Calculated properties

The (001) surface of V in Im-3m (10.4 Å film) was studied in LDA, where its computed band gap equals 0.00 eV. In experiments on bulk V (Im-3m), the band gap is 0 eV (a metal, no gap).
An isolated sheet of BiSb3SeTe5 in Cm (number of layers: 1) was studied in HSE06@PBE, where its computed band gap equals 1.11 eV.
Within HSE06, the (110) facet of Pd5Fe3 in P4/mmm (9.6 Å thick layer) is found to have a computed band gap of 0.00 eV.
Ga4Cu8Mn2TiHf in I4/mmm was studied in r²SCAN, where its computed band gap equals 0.00 eV.
Cu2Rh5 in Immm was studied in GGA-PBEsol, where its computed band gap equals 0.00 eV.
The (010) facet of AlGa4In in C2/m (9.6 Å thick layer) was studied in LDA, where its computed band gap equals 0.00 eV.
The (100) facet of MnV2Ti in Immm (4.4 Å thick layer) was studied in GGA-PBEsol (remark: doubtful), where its computed band gap equals 0.00 eV.
Within HSEsol, a (110)-oriented slab of InAg2Y (film thickness ~10 Å) is found to have a computed band gap of 0.00 eV.
antiperovskite Cu4N in Pm-3m was studied in HSE06, where its computed band gap equals 0.00 eV.
Within HSE06, Hf3ZrC4 in P4/mmm is found to have a computed band gap of 0.00 eV.
Within HISS, the (0001) facet of Pt2Te in P63/mmc (13.0 Å thick layer) is found to have a computed band gap of 0.00 eV.
RhZnYGe2 in I-4m2 was studied in HSE12s, where its computed band gap equals 0.00 eV.
Within HSE06, the (010) surface of Al5As3Sb2 in Cm (8.3 Å film) is found to have a computed band gap of 1.53 eV.
Within HSE06, the (010) facet of FeSr2BaO5 in Immm (8.8 Å thick layer) is found to have a computed band gap of 0.00 eV.
Within DD-r2SCANH, CuCs2Fr2Br3 in Cmmm is found to have a computed band gap of 3.68 eV.
Within r²SCAN, the (10-10) surface of CaIrSn in P-62m (6.2 Å film) is found to have a computed band gap of 0.00 eV.
Within HISS, the (110) facet of AlCr4Nb5 in P4/mmm (8.8 Å thick layer) is found to have a computed band gap of 0.00 eV.
The (11-20) surface of Al4AsSb3 in P3m1 (10.6 Å film) was studied in HSEsol, where its computed band gap equals 1.65 eV.
Within r2SCAN+SOC, the (110) surface of In3Te in P4/mmm (5.6 Å film) is found to have a computed band gap of 0.00 eV.
SnGeSSe3 in Cm was studied in rVV10, where its computed band gap equals 0.00 eV.
MnLiAgAsTe4 in I-4 was studied in AM05, where its computed band gap equals 0.00 eV.
The (10-10) facet of GaInPt4Y2 in P-3m1 (3.8 Å thick layer) was studied in HSE06, where its computed band gap equals 0.00 eV.
Pt3Ag5Ta in Imm2 was studied in GGA-PBEsol, where its computed band gap equals 0.00 eV.
Within rVV10, an isolated sheet of AlCoCl6 in C2 (number of layers: 1) is found to have a computed band gap of 1.42 eV.